DFT results

HexSH adsorbed on bare TiN(100), adsorbed without dissociation, 0.86/nm² by r2SCAN+rVV10 → d_min(S_ads-Ti_surf) 2.69 Å